{"formula": "W-site Ru substitution at the coincidence interface joining tetragonal WSi2(110) to Si-terminated 3C-SiC(111)", "case": "one impurity atom per 0.71 nm², near-coincidence match of 4:9 surface cells, in-plane rotation 0.2°, misfit accommodated by straining SiC -1.7% and -2.5%", "xc": "r²SCAN", "remark": "not checked against measurements; an idealized interface, with no sites tried inside the SiC", "free-surface segregation energy from a substitutional site in bulk WSi2 (negative if bound) (solute on the WSi2 fracture surface) [eV]": -2.23}
{"formula": "copper on Si sites in the tetragonal WSi2(110) / Ti-terminated TiN(111) coincidence interface", "case": "one impurity atom per 0.71 nm², near-coincidence match of 4:9 surface cells, in-plane rotation 0.2°, misfit accommodated by straining TiN 1.2% and 0.4%", "xc": "r²SCAN", "remark": "not checked against measurements; an idealized interface, with no sites tried inside the TiN; the conductor would break within itself first", "free-surface segregation energy from a substitutional site in bulk WSi2 (negative if bound) (solute on the TiN fracture surface) [eV]": 0.59}